At the r2SCAN+rVV10 level, K₂ZrS₃ (space group Cmcm) shows a mean Bader charge (K) of 0.83 e, a mean Bader charge (Zr) of 2.10 e and a mean Bader charge (S) of -1.26 e.

At the r2SCAN level, Ta₂Nb₁₀InSn₃ (space group Pmmm) shows a mean Bader charge (Ta) of 0.24 e, a mean Bader charge (Nb) of 0.32 e, a mean Bader charge (In) of -0.80 e and a mean Bader charge (Sn) of -0.95 e.

At the r2SCAN level, rock-salt HfC (space group Fm-3m) shows a mean Bader charge (Hf) of 2.07 e and a mean Bader charge (C) of -2.07 e.

According to r2SCAN, FePt12Zn3 (space group P4/mmm) has a mean Bader charge (Fe) of 1.06 e, a mean Bader charge (Pt) of -0.29 e and a mean Bader charge (Zn) of 0.81 e.